First-principles data

r2SCAN gives La₃Mg₂ intermetallic (space group I4/mmm, #139) a plasma frequency of 2.55 eV, a rms Fermi velocity of 3.07 ×10⁵ m/s, a resistivity times mean free path of 25.1 ×10⁻¹⁶ Ω m², a lowest plasma frequency of 0.94 eV, a highest plasma frequency of 3.06 eV and a resistivity times mean free path along best axis of 18.1 ×10⁻¹⁶ Ω m².
r2SCAN gives La₂Ru₂Ir₃B₄ (lanthanum ruthenium iridium boride) (space group Fmmm, #69) a plasma frequency of 3.13 eV, a rms Fermi velocity of 3.05 ×10⁵ m/s, a resistivity times mean free path of 18.0 ×10⁻¹⁶ Ω m², a lowest plasma frequency of 2.68 eV, a highest plasma frequency of 3.44 eV and a resistivity times mean free path along best axis of 15.3 ×10⁻¹⁶ Ω m².
r2SCAN gives YbOsB₂ (ytterbium osmium boride) (space group Pnma, #62) a plasma frequency of 0.50 eV, a rms Fermi velocity of 1.07 ×10⁵ m/s, a resistivity times mean free path of 237 ×10⁻¹⁶ Ω m², a lowest plasma frequency of 0.42 eV, a highest plasma frequency of 0.58 eV and a resistivity times mean free path along best axis of 192 ×10⁻¹⁶ Ω m².
r2SCAN gives Ba₂MgPd₄Sb₃ (barium magnesium palladium antimonide) (space group P4̄m2, #115) a plasma frequency of 3.68 eV, a rms Fermi velocity of 5.06 ×10⁵ m/s, a resistivity times mean free path of 20.4 ×10⁻¹⁶ Ω m², a lowest plasma frequency of 2.22 eV, a highest plasma frequency of 4.22 eV and a resistivity times mean free path along best axis of 15.6 ×10⁻¹⁶ Ω m².
r2SCAN gives Sr5PdAu2 (space group I4/mcm) a plasma frequency of 2.28 eV, a rms Fermi velocity of 3.23 ×10⁵ m/s, a resistivity times mean free path of 33.4 ×10⁻¹⁶ Ω m², a lowest plasma frequency of 2.14 eV, a highest plasma frequency of 2.35 eV and a resistivity times mean free path along best axis of 31.3 ×10⁻¹⁶ Ω m².
r2SCAN predicts that Sr₃Pd₂Pt₇ intermetallic (space group R3̄m, #166) has a plasma frequency of 3.40 eV, a rms Fermi velocity of 4.09 ×10⁵ m/s, a resistivity times mean free path of 19.2 ×10⁻¹⁶ Ω m², a lowest plasma frequency of 1.72 eV, a highest plasma frequency of 3.99 eV and a resistivity times mean free path along best axis of 14.3 ×10⁻¹⁶ Ω m².
r²SCAN+U gives Cu₃CrF₈ (copper chromium fluoride) (space group C2, #5) a plasma frequency of 0.71 eV, a rms Fermi velocity of 1.22 ×10⁵ m/s, a resistivity times mean free path of 134 ×10⁻¹⁶ Ω m², a lowest plasma frequency of 0.01 eV, a highest plasma frequency of 1.00 eV and a resistivity times mean free path along best axis of 70.5 ×10⁻¹⁶ Ω m².
r2SCAN gives Ce₂Zn₃Ge₆ (cerium zinc germanide) (space group Cmcm, #63) a plasma frequency of 2.22 eV, a rms Fermi velocity of 3.48 ×10⁵ m/s, a resistivity times mean free path of 40.8 ×10⁻¹⁶ Ω m², a lowest plasma frequency of 1.19 eV, a highest plasma frequency of 2.62 eV and a resistivity times mean free path along best axis of 30.9 ×10⁻¹⁶ Ω m².
r2SCAN gives Ti₃Fe₅As₄ (titanium iron arsenide) (space group Pm, #6) a plasma frequency of 1.29 eV, a rms Fermi velocity of 1.40 ×10⁵ m/s, a resistivity times mean free path of 47.2 ×10⁻¹⁶ Ω m², a lowest plasma frequency of 0.92 eV, a highest plasma frequency of 1.48 eV and a resistivity times mean free path along best axis of 37.1 ×10⁻¹⁶ Ω m².
r2SCAN gives Y₂Pd₃PtSi₄ (yttrium palladium platinum silicide) (space group P4̄m2, #115) a plasma frequency of 4.90 eV, a rms Fermi velocity of 6.01 ×10⁵ m/s, a resistivity times mean free path of 13.0 ×10⁻¹⁶ Ω m², a lowest plasma frequency of 3.91 eV, a highest plasma frequency of 5.33 eV and a resistivity times mean free path along best axis of 11.0 ×10⁻¹⁶ Ω m².
r2SCAN gives Sr₃Au₄Si₂ (strontium gold silicide) (space group C2/m, #12) a plasma frequency of 2.91 eV, a rms Fermi velocity of 4.29 ×10⁵ m/s, a resistivity times mean free path of 30.4 ×10⁻¹⁶ Ω m², a lowest plasma frequency of 1.23 eV, a highest plasma frequency of 4.28 eV and a resistivity times mean free path along best axis of 14.7 ×10⁻¹⁶ Ω m².
r2SCAN gives ZrPd4Al3 (space group R-3m) a plasma frequency of 5.24 eV, a rms Fermi velocity of 5.56 ×10⁵ m/s, a resistivity times mean free path of 10.6 ×10⁻¹⁶ Ω m², a lowest plasma frequency of 4.97 eV, a highest plasma frequency of 5.36 eV and a resistivity times mean free path along best axis of 10.4 ×10⁻¹⁶ Ω m².
r2SCAN gives Fe₅NiRh₆ intermetallic (space group Cmmm, #65) a plasma frequency of 4.89 eV, a rms Fermi velocity of 4.86 ×10⁵ m/s, a resistivity times mean free path of 16.0 ×10⁻¹⁶ Ω m², a lowest plasma frequency of 4.69 eV, a highest plasma frequency of 5.00 eV and a resistivity times mean free path along best axis of 14.8 ×10⁻¹⁶ Ω m².
r2SCAN predicts that Ba2Mg12Ag7 (space group P-6) has a plasma frequency of 3.77 eV, a rms Fermi velocity of 5.71 ×10⁵ m/s, a resistivity times mean free path of 21.7 ×10⁻¹⁶ Ω m², a lowest plasma frequency of 3.11 eV, a highest plasma frequency of 4.82 eV and a resistivity times mean free path along best axis of 13.6 ×10⁻¹⁶ Ω m².
r2SCAN gives Co₄ZnGe₆ (cobalt zinc germanide) (space group I4̄2m, #121) a plasma frequency of 2.92 eV, a rms Fermi velocity of 4.66 ×10⁵ m/s, a resistivity times mean free path of 28.6 ×10⁻¹⁶ Ω m², a lowest plasma frequency of 1.86 eV, a highest plasma frequency of 3.33 eV and a resistivity times mean free path along best axis of 22.5 ×10⁻¹⁶ Ω m².
r2SCAN gives Ta₃V₇Si₆ (tantalum vanadium silicide) (space group P6̄2m, #189) a plasma frequency of 1.84 eV, a rms Fermi velocity of 1.80 ×10⁵ m/s, a resistivity times mean free path of 28.8 ×10⁻¹⁶ Ω m², a lowest plasma frequency of 1.60 eV, a highest plasma frequency of 2.24 eV and a resistivity times mean free path along best axis of 19.5 ×10⁻¹⁶ Ω m².
r2SCAN predicts that La₂Cu₃GaGe₄ (lanthanum copper gallium germanide) (space group P4̄m2, #115) has a plasma frequency of 2.96 eV, a rms Fermi velocity of 5.40 ×10⁵ m/s, a resistivity times mean free path of 35.2 ×10⁻¹⁶ Ω m², a lowest plasma frequency of 1.58 eV, a highest plasma frequency of 3.45 eV and a resistivity times mean free path along best axis of 27.5 ×10⁻¹⁶ Ω m².
r2SCAN gives Ca2Rh5SiB2 (space group P4/mbm) a plasma frequency of 3.13 eV, a rms Fermi velocity of 4.56 ×10⁵ m/s, a resistivity times mean free path of 25.7 ×10⁻¹⁶ Ω m², a lowest plasma frequency of 2.72 eV, a highest plasma frequency of 3.31 eV and a resistivity times mean free path along best axis of 23.1 ×10⁻¹⁶ Ω m².
r2SCAN gives Pd₂TaIn intermetallic (space group P4/mmm, #123) a plasma frequency of 6.11 eV, a rms Fermi velocity of 5.99 ×10⁵ m/s, a resistivity times mean free path of 8.62 ×10⁻¹⁶ Ω m², a lowest plasma frequency of 5.81 eV, a highest plasma frequency of 6.25 eV and a resistivity times mean free path along best axis of 7.76 ×10⁻¹⁶ Ω m².
r²SCAN+rVV10 gives CaLaTeSe (space group R3m, #160) a plasma frequency of 3.46 eV, a rms Fermi velocity of 5.40 ×10⁵ m/s, a resistivity times mean free path of 23.1 ×10⁻¹⁶ Ω m², a lowest plasma frequency of 3.03 eV, a highest plasma frequency of 3.65 eV and a resistivity times mean free path along best axis of 21.0 ×10⁻¹⁶ Ω m².
r2SCAN predicts that Mg₄PtAu₃ intermetallic (space group P4/mmm, #123) has a plasma frequency of 7.51 eV, a rms Fermi velocity of 11.5 ×10⁵ m/s, a resistivity times mean free path of 10.5 ×10⁻¹⁶ Ω m², a lowest plasma frequency of 6.59 eV, a highest plasma frequency of 7.93 eV and a resistivity times mean free path along best axis of 9.50 ×10⁻¹⁶ Ω m².
r²SCAN+rVV10 gives HgBiSb (mercury bismuth antimonide) (space group C2/m, #12) a plasma frequency of 4.72 eV, a rms Fermi velocity of 9.96 ×10⁵ m/s, a resistivity times mean free path of 24.6 ×10⁻¹⁶ Ω m², a lowest plasma frequency of 3.07 eV, a highest plasma frequency of 6.77 eV and a resistivity times mean free path along best axis of 13.9 ×10⁻¹⁶ Ω m².
r2SCAN predicts that YScAg2Sn2 (space group P3m1) has a plasma frequency of 1.82 eV, a rms Fermi velocity of 4.40 ×10⁵ m/s, a resistivity times mean free path of 72.1 ×10⁻¹⁶ Ω m², a lowest plasma frequency of 1.29 eV, a highest plasma frequency of 2.04 eV and a resistivity times mean free path along best axis of 59.5 ×10⁻¹⁶ Ω m².
r2SCAN gives Hf₂GaC (hafnium gallium carbide) (space group R3m, #160) a plasma frequency of 4.16 eV, a rms Fermi velocity of 7.11 ×10⁵ m/s, a resistivity times mean free path of 20.6 ×10⁻¹⁶ Ω m², a lowest plasma frequency of 1.66 eV, a highest plasma frequency of 4.95 eV and a resistivity times mean free path along best axis of 14.6 ×10⁻¹⁶ Ω m².